Calculations on I41/amd Sn(110) on Fm-3m BaF2(111), fit 3 with r2SCAN+rVV10 with HSE06 band edges (remark: this method failed a lab check: a barrier's change between two metals on one substrate) yield an electron barrier height of 3.77 eV and a hole barrier height of 5.06 eV. Calculations on I4/mmm Ba2ZrO4(001) on Fm-3m Tl2PtCl6(100) with r2SCAN+rVV10 with HSE06 band edges yield a hole barrier from Ba₂ZrO₄ into Tl₂PtCl₆ of 0.862 eV and an electron barrier from Tl₂PtCl₆ into Ba₂ZrO₄ of 2.91 eV. Calculations on P3121 Se(10-10) on F-43m InP(111)B with r2SCAN+rVV10 with HSE06 band edges yield a hole barrier from Se into InP of -0.269 eV and an electron barrier from InP into Se of -0.0761 eV. Calculations on UBaSi₂O₈ (Cmcm) with DFT-r2SCAN yield a MCIA on the silicon (001) substrate for mismatch up to 2% of 89 Å² and a lattice mismatch strain with Si(001) at the best simple match of 4.4 %. With HSE06 with r2SCAN's spin-orbit shift, we obtain for the 2D heterostructure MoSe₂/Sb₂Te₃ a calculated Eg(Sb₂Te₃) of 0.718 eV and a calculated Eg(MoSe₂) of 1.79 eV. Calculations on a film of MgF₂(100) on SnTe(100) with r2SCAN+rVV10 with HSE06 band edges yield a hole barrier from MgF₂ into SnTe of -7.27 eV and an electron barrier from SnTe into MgF₂ of 2.10 eV. With r2SCAN with HSE06 band edges, we obtain for the a-SiO₂–Mg₃Sr interface (remark: a learned potential made the glass; doubtful) a hole barrier height of 6.35 eV. With DFT-r2SCAN, we obtain for a stack with a mixed oxide of gadolinium (75%) and barium (25%) between amorphous SiO₂ and amorphous HfO₂ (remark: a learned potential made the glass) a shift in threshold voltage of -0.857 V, an added stack thickness Δt of 2.76 Å and a ΔE per cation vs. crystalline oxide of -0.514 eV. With TASK, we obtain for SrAs2O6 (P-31m) a calculated smallest vertical gap minus fundamental gap at the TASK level of 0.29 eV. Calculations on Pt2Si on CdZnTe2(001) with r2SCAN with HSE06 band edges (remark: this method failed a lab check: a barrier's change between two contacts on one III–V crystal; this method failed a lab check: a barrier's change between two nitrides or other such compounds on Si or Ge) yield an electron barrier height of 0.808 eV and a hole barrier height of 0.669 eV. With r2SCAN+rVV10, we obtain for Fddd RuAl2(001) on Fm-3m HgF2(111) a work of separation of 2.46 J m⁻², a shortest interfacial contact distance of 1.76 Å and an interfacial dipole of -1.62 eV. With r2SCAN+rVV10 with HSE06 band edges, we obtain for I41/a BaAu2O4(112) on F-43m CdTe(110) a hole barrier from BaAu₂O₄ into CdTe of -1.74 eV and an electron barrier from CdTe into BaAu₂O₄ of -0.0241 eV. With r2SCAN+rVV10 with HSE06 band edges, we obtain for a film of Sr₃BiN(110) on BaMg₂P₂(0001) a hole barrier from Sr₃BiN into BaMg₂P₂ of 0.963 eV and an electron barrier from BaMg₂P₂ into Sr₃BiN of -0.0683 eV. With r2SCAN+rVV10, we obtain for Pd₄S(100)/Ti(0001) a work of separation of 5.41 J m⁻², a shortest interfacial contact distance of 2.58 Å and a contact potential of 0.279 eV. Calculations on Ti on GaSb(001) with DFT-r2SCAN yield an interfacial energy of -0.103 J m⁻². With HSE06 with r2SCAN's spin-orbit shift, we obtain for BN on HfSSe a calculated Eg(HfSSe) of 1.41 eV and a calculated Eg(BN) of 5.65 eV. Calculations on PdSb₂(100)/RbH(100) with r2SCAN+rVV10 yield a shortest interfacial contact distance of 1.80 Å and an interfacial dipole of 2.03 eV. With r2SCAN+rVV10, we obtain for PbO(100)/TiO₂(101) [P4₂/mnm] a work of separation of 0.370 J m⁻², a shortest interfacial contact distance of 3.12 Å and an interfacial dipole of -0.0286 eV. Calculations on Cmcm Gd3NbO7(010) on I4/mmm Sr2TiO4(001) with r2SCAN+rVV10 yield a work of separation of 1.05 J m⁻², a shortest interfacial contact distance of 2.22 Å and an interfacial dipole of 1.43 eV. Calculations on Ag₂F(101̄0)/TmIn₃(110), fit 4 with r2SCAN+rVV10 yield a work of separation of 2.91 J m⁻², a shortest interfacial contact distance of 2.00 Å and a contact potential of 1.50 eV. Calculations on P63/mmc GaS(0001) on R-3c Al2O3(0001) with r2SCAN+rVV10 with HSE06 band edges yield a hole barrier from GaS into Al₂O₃ of 1.01 eV and an electron barrier from Al₂O₃ into GaS of -4.91 eV. With r2SCAN+rVV10, we obtain for Gd₂BiO₂(001)/cubic CdSe(100) a shortest interfacial contact distance of 2.94 Å and an interfacial dipole of 0.0305 eV. With r2SCAN+rVV10 with HSE06 band edges, we obtain for a film of ScN(100) on tetragonal ZrO₂(001) a hole barrier from ScN into ZrO₂ of 3.01 eV and an electron barrier from ZrO₂ into ScN of -1.75 eV. With DFT-r2SCAN, we obtain for an a-Hf₀.₈Y₀.₂O₁.₆₃N₀.₁₈/GaN gate stack (remark: a learned potential made the glass) a gate dielectric density of 8.35 g cm⁻³ and a high-frequency dielectric constant of the insulator of 4.35. Calculations on P-3m1 PtSe2(0001) on Fm-3m Pt(111) with r2SCAN+rVV10 yield a work of separation of 1.52 J m⁻², a shortest interfacial contact distance of 2.38 Å and a contact potential of -0.915 eV. Calculations on a stack with a mixed oxide of germanium (50%) and promethium (50%) between amorphous SiO₂ and amorphous HfO₂ with DFT-r2SCAN (remark: a learned potential made the glass) yield a shift in threshold voltage of -0.233 V, an added stack thickness Δt of 2.65 Å and a ΔE per cation vs. crystalline oxide of -0.118 eV. Calculations on a film of TlErS₂(0001) on rhombohedral Al₂O₃(0001) with r2SCAN+rVV10 with HSE06 band edges (remark: 4f levels left out) yield a hole barrier from TlErS₂ into Al₂O₃ of 2.79 eV and an electron barrier from Al₂O₃ into TlErS₂ of -3.59 eV. Calculations on Rh(111) on AlF3(11−20) (rhombohedral trifluoride structure) with r2SCAN+rVV10 yield a metal–substrate distance of 2.47 Å. With r2SCAN+rVV10, we obtain for P63/mmc C(0001) on Pnma PtSi(101) a work of separation of 0.464 J m⁻², a shortest interfacial contact distance of 3.36 Å and a contact potential of -1.13 eV. With DFT-r2SCAN, we obtain for Nb10Sn3Ge3 (Fmm2) a crystal density of 8.70 g cm⁻³, a ΔE vs. competing phases of 11 meV/atom, a cohesive energy of the solid of 5.73 eV/atom and a total DOS at the Fermi energy of 0.49 per eV per atom. With r2SCAN+rVV10, we obtain for In(101)/Zr₅Al₃C(101̄0) a work of separation of 2.16 J m⁻², a shortest interfacial contact distance of 2.80 Å and a contact potential of -0.712 eV. Calculations on TiAl(101) on TiO2-ended SrTiO3(001) (cubic perovskite structure) with r2SCAN+rVV10 with HSE06 band edges yield an electron barrier height of 0.0452 eV.